Formula & Space group & System & Functional & Remark & Result \\
\hline
tantalum metal & P4$_{2}$/mnm & He trapped at a vacancy, the lowest of the inequivalent Ta sites, He next to 2 Ta & r2SCAN & not checked against measurements & binding energy of interstitial helium to the vacancy excluding ZPE (positive for attraction) 1.47 eV; interstitial He–vacancy binding energy including zero-point energy (positive = attractive) 1.50 eV \\
CoSi2 & Fm-3m & He trapped at a vacancy of Co, He next to 8 Si and 5 Co & PBEsol on rescaled r²SCAN geometries & not checked against measurements; a site further from the vacancy may bind it more & binding energy of interstitial helium to the vacancy excluding ZPE (positive for attraction) -0.06 eV; vacancy trap binding energy for the helium interstitial (attraction positive, r2SCAN ZPVE included) -0.06 eV \\
Ti$_{2}$AlC & P6$_{3}$/mmc & He trapped at a vacancy of Ti, He next to 3 Ti, one Al atom moved from its own site to a site of Ti & r2SCAN & not checked against measurements; the lone vacancy reconstructs, with one Al atom moved from its own site to a site of Ti & binding energy of interstitial helium to the vacancy excluding ZPE (positive for attraction) 1.85 eV; interstitial He–vacancy binding energy including zero-point energy (positive = attractive) 1.87 eV \\